Computed values

With PBE, we obtain for NaAg3Li4S4 in P-43m, cubic a C44 of 14.99 GPa, a ν_H of 0.338, a longitudinal wave velocity of the polycrystalline aggregate of 4.285 km s⁻¹, a transverse sound velocity v_t of the polycrystalline aggregate of 2.118 km s⁻¹ and a Debye temperature from elastic constants of 267.8 K. Calculations on ZrMoC2 in P4/mmm (on the lattice of TaMoC2) with PET-MAD-S 1.6 (machine-learned potential) yield a C44 of 103.2 GPa, a ν_H of 0.323, a longitudinal wave velocity of the polycrystalline aggregate of 8.130 km s⁻¹, a transverse sound velocity v_t of the polycrystalline aggregate of 4.161 km s⁻¹ and a Debye temperature from elastic constants of 629.1 K. With SevenNet-0 (machine-learned potential), we obtain for BaFe2ZrO6 in R3, rhombohedral a C44 of 39.53 GPa, a ν_H of 0.311, a longitudinal wave velocity of the polycrystalline aggregate of 5.814 km s⁻¹, a transverse sound velocity v_t of the polycrystalline aggregate of 3.044 km s⁻¹ and a Debye temperature from elastic constants of 431.9 K. Calculations on CoRhAl in P3m1 with SevenNet-0 (machine-learned potential) yield a C44 of 51.60 GPa, a ν_H of 0.366, a longitudinal wave velocity of the polycrystalline aggregate of 5.450 km s⁻¹, a transverse sound velocity v_t of the polycrystalline aggregate of 2.506 km s⁻¹ and a Debye temperature from elastic constants of 353.0 K. With MACE-MPA-0+D3(BJ) (machine-learned potential), we obtain for In3Ga4As3Sb4 in R3m, rhombohedral a C44 of 18.84 GPa. Calculations on Ti3Co3PbSi2 in P-62m, hexagonal with MACE-MPA-0 (machine-learned potential) yield a C44 of 87.34 GPa, a ν_H of 0.350, a longitudinal wave velocity of the polycrystalline aggregate of 5.137 km s⁻¹, a transverse sound velocity v_t of the polycrystalline aggregate of 2.467 km s⁻¹ and a Debye temperature from elastic constants of 336.4 K. As measured, VC (Fm-3m) has a Poisson's ratio of 0.22 (cubic). With r2SCAN, we obtain for rock-salt VC in Fm-3m a C44 of 212.8 GPa, a ν_H of 0.213, a longitudinal wave velocity of the polycrystalline aggregate of 10.38 km s⁻¹, a transverse sound velocity v_t of the polycrystalline aggregate of 6.271 km s⁻¹ and a Debye temperature from elastic constants of 995.1 K. Calculations on ZrSe2 in P-3m1, trigonal with PBE+D3(BJ) yield a C44 of 15.34 GPa and a ν_H of 0.200. Calculations on Mg5SSe4 in I-4m2 with PET-OMAD-S (machine-learned potential) yield a C44 of 19.19 GPa, a ν_H of 0.372, a longitudinal wave velocity of the polycrystalline aggregate of 4.605 km s⁻¹, a transverse sound velocity v_t of the polycrystalline aggregate of 2.079 km s⁻¹ and a Debye temperature from elastic constants of 237.5 K. With PET-OMat-S (machine-learned potential), we obtain for Sr2CdMoS6 in I4/m, tetragonal a C44 of 15.52 GPa, a ν_H of 0.359, a longitudinal wave velocity of the polycrystalline aggregate of 4.433 km s⁻¹, a transverse sound velocity v_t of the polycrystalline aggregate of 2.076 km s⁻¹ and a Debye temperature from elastic constants of 245.2 K. Calculations on Cd2HgS3 in P3m1, trigonal with PET-MAD-S 1.6 (machine-learned potential) yield a C44 of 11.43 GPa, a ν_H of 0.394, a longitudinal wave velocity of the polycrystalline aggregate of 3.682 km s⁻¹, a transverse sound velocity v_t of the polycrystalline aggregate of 1.543 km s⁻¹ and a Debye temperature from elastic constants of 176.2 K. Calculations on CrRu3Si4 in R3 with PET-OMat-S (machine-learned potential) yield a C44 of 73.07 GPa. Calculations on CSi3 in P3m1, trigonal with GFN1-xTB (tight binding) yield a C44 of 50.72 GPa, a ν_H of 0.270, an empirically estimated Vickers hardness of 9.459 GPa, a longitudinal wave velocity of the polycrystalline aggregate of 8.994 km s⁻¹, a transverse sound velocity v_t of the polycrystalline aggregate of 5.052 km s⁻¹ and a Debye temperature from elastic constants of 660.4 K. Calculations on ZnBi2SnO6 in R3, rhombohedral with SevenNet-0 (machine-learned potential) yield a C44 of 27.48 GPa, a ν_H of 0.354, a longitudinal wave velocity of the polycrystalline aggregate of 3.804 km s⁻¹, a transverse sound velocity v_t of the polycrystalline aggregate of 1.806 km s⁻¹ and a Debye temperature from elastic constants of 251.0 K. Calculations on KAg2NbS4 in I-42m, tetragonal with PET-OMAD-S (machine-learned potential) (remark: doubtful: it relaxed to a cell whose proportions differ from the given one's by over 8%) yield a C44 of 7.79 GPa, a ν_H of 0.397, a longitudinal wave velocity of the polycrystalline aggregate of 3.369 km s⁻¹, a transverse sound velocity v_t of the polycrystalline aggregate of 1.395 km s⁻¹ and a Debye temperature from elastic constants of 163.2 K. With SevenNet-0 (machine-learned potential), we obtain for HfZrN2 in P4/mmm a C44 of 73.30 GPa, a ν_H of 0.337, a longitudinal wave velocity of the polycrystalline aggregate of 6.241 km s⁻¹, a transverse sound velocity v_t of the polycrystalline aggregate of 3.093 km s⁻¹ and a Debye temperature from elastic constants of 451.5 K. Calculations on ThRu2Si2 in I4/mmm, tetragonal with PET-OMat-S (machine-learned potential) yield a C44 of 85.85 GPa, a ν_H of 0.272, a longitudinal wave velocity of the polycrystalline aggregate of 5.449 km s⁻¹, a transverse sound velocity v_t of the polycrystalline aggregate of 3.051 km s⁻¹ and a Debye temperature from elastic constants of 390.1 K. With MACE-MPA-0 (machine-learned potential), we obtain for Ti5C2N3 in I4/mmm, tetragonal a C44 of 169.4 GPa. With PET-OMat-S (machine-learned potential), we obtain for Mn6PbGe in P4/mmm, tetragonal (remark: not the ground state) a C44 of 113.3 GPa, a ν_H of 0.243, a longitudinal wave velocity of the polycrystalline aggregate of 4.316 km s⁻¹, a transverse sound velocity v_t of the polycrystalline aggregate of 2.515 km s⁻¹ and a Debye temperature from elastic constants of 351.6 K. With SevenNet-0 (machine-learned potential), we obtain for TlIn3P4 in P3m1, trigonal a C44 of 20.43 GPa. Calculations on ordered In0.75Ga0.25S in P3m1, trigonal with PET-OMat-S+D3(BJ) (machine-learned potential) yield a C44 of 8.86 GPa and a ν_H of 0.277. With SevenNet-l3i5 (machine-learned potential), we obtain for ordered InGa0.5Al0.5Se3 in P-6m2, hexagonal a C44 of 22.79 GPa. Calculations on NbMnB in P-62m with PET-OMat-S (machine-learned potential) yield a C44 of 195.2 GPa, a ν_H of 0.225, a longitudinal wave velocity of the polycrystalline aggregate of 7.902 km s⁻¹, a transverse sound velocity v_t of the polycrystalline aggregate of 4.708 km s⁻¹ and a Debye temperature from elastic constants of 692.6 K. Calculations on PbSi5C6 in P3m1 with PBEsol yield a C44 of 116.3 GPa.